Computed values

With HISS, we obtain for HgPo (space group Fm-3m) a density of states within about 0.4 eV of the Fermi level of 0.443 states/eV per atom.